First-principles data

DFT-PBEsol predicts that FeCuAl in P4/nmm (spins 90° spiral) has a calculated band gap of 0.00 eV.
DFT-HSE06 gives SnSi₃Se₈ in No. 5 a calculated band gap of 2.68 eV.